DFT results

LDA run on (100) sodium tetraiodoaluminate surface in I4̄, tetragonal, film thickness 17.8 Å finished: ionization potential (IP) = 6.64 eV
r²SCAN run on (100) InAl₂As₃ surface in Cmc2₁, orthorhombic, film thickness 12.3 Å finished: ionization potential (IP) = 5.63 eV
SCAN run on (112̄0) magnesium cyanamide surface in R3̄m, rhombohedral, film thickness 8.2 Å finished: ionization potential (IP) = 5.52 eV
HSE12s run on (110) lithium peroxide surface in Pnma, orthorhombic, film thickness 7.9 Å finished: ionization potential (IP) = 5.95 eV